## Ba3Pb5O8 (No. 107)
PBEsol+D3 results
remark: doubtful: it includes the strain energy of another functional's geometry
energy of mixing ΔE_mix (reference states: PbO and BaO, both in space group P4/nmm): -26.19 meV per atom